At the HSE06 level, Cᵢ in molybdenite (MoS₂) (P6₃/mmc, no. 194) shows an acceptor ionization energy (0/−) of 0.81 eV, a trap depth Ec − Et (0/−) of 0.64 eV, a trap level Et − Ev (−/2−) of 1.23 eV and a trap depth Ec − Et (−/2−) of 0.22 eV.